Formula  System  Theory  Remark  Newly formed Hf-F bond length in the product [Å]  Newly formed C-Al bond length in the product [Å]
a-Al2O3 (F coverage: 7.2 nm⁻²)  reaction Hf(MeCp)2Me(OMe) → Hf(MeCp)2(OMe)* + Me* (Hf(MeCp)2Me(OMe) = methoxo(methyl)bis(methylcyclopentadienyl)hafnium), surface cell area 2.22 nm²  r²SCAN+rVV10  a structure isn't fully relaxed; one patch of a glass that a learned potential made; the slab has a lower form  2.13  1.95